Simulation summary

orthorhombic Cr3V (001) in Cmcm, no. 63, 8.1 Å thin film by DFT-LDA => electron work function 4.79 eV
HfTiNi2 in P21/m, (100) surface, 9.5 Å film by DFT (PBEsol) => electron work function 3.97 eV
tetragonal Fe4ScP2 (100) in P42/mnm, no. 136, 10.2 Å thin film by DFT (PBEsol) => electron work function 4.80 eV
tetragonal Ga3PtSr (100) in I4mm, no. 107, 13.1 Å thin film by r2SCAN meta-GGA => electron work function 3.80 eV
Hf2CrN3 in Immm, (001) surface, 13.8 Å film by HSE06 hybrid DFT => electron work function 3.73 eV
trigonal Zn4Pd2Pt3 (10-10) in P-3m1, no. 164, 11.1 Å thin film by HISS => electron work function 4.80 eV
Zr4SnC2Sb in P-6m2, (11-20) surface, 6.7 Å film by DFT (PBEsol) => electron work function 3.50 eV
tetragonal Ga2CuTe4 (101) in I-42m, no. 121, 15.5 Å thin film by vdW-DF-cx => electron work function 5.02 eV
rhombohedral NiCaO3 (11-20) in R-3c, no. 167, 8.0 Å thin film by r2SCAN+rVV10 => electron work function 6.46 eV
tetragonal MoNb4 (100) in I4/m, no. 87, 10.9 Å thin film by TASK => electron work function 3.45 eV
tetragonal Cr8Mo (101) in I4/mmm, no. 139, 8.1 Å thin film by HSE06 hybrid DFT => electron work function 4.06 eV
orthorhombic CdPb2S3 (100) in Imm2, no. 44, 6.3 Å thin film by rev-vdW-DF2 => electron work function 4.61 eV
rhombohedral Cu2RhBa (11-20) in R3m, no. 160, 8.6 Å thin film by r2SCAN+SOC => electron work function 3.01 eV
rhombohedral Au2Pd (10-11) in R-3m, no. 166, 13.5 Å thin film by DFT (PBEsol) => electron work function 5.20 eV
KCoCl3, (10-10) film, about 12 Å thick (on the ordered crystal's own axes), with Rb for the outermost K by SOGGA => electron work function 4.35 eV
Ir4Ni5 in I4/mmm, (110) surface, 11.0 Å film by r2SCAN-L => electron work function 5.17 eV
Pd2Au3Sn2 in C2/m, (110) surface, 9.8 Å film by DFT (PBEsol) => electron work function 4.57 eV
hexagonal Zn2CuPdBa4 (11-20) in P-6m2, no. 187, 11.2 Å thin film by vdW-DF3-opt1 => electron work function 2.76 eV
rhombohedral VSb3Se8 in R-3m, no. 166, two-dimensional (2D) nanosheet, 1L by r2SCAN+D3(BJ) => electron work function 5.60 eV
monoclinic MoSi3C4 (010) in Cm, no. 8, 4.6 Å thin film by r2SCAN meta-GGA => electron work function 4.85 eV
trigonal Cu2Ni3Co (11-20) in P3m1, no. 156, 6.2 Å thin film by r2SCAN meta-GGA => electron work function 4.42 eV
ZrVTe4, neutral Te vacancy (next to 1 V and 2 Zr) in a sheet, 36-atom cell by HSE06 hybrid DFT (remark: doubtful) => electron work function 5.39 eV
cubic ZnAuGe (110) in F-43m, no. 216, 10.7 Å thin film by DFT (PBEsol) => electron work function 4.66 eV
trigonal Zn2MgSrGe2 (11-20) in P-3m1, no. 164, 10.7 Å thin film by r2SCAN meta-GGA => electron work function 3.60 eV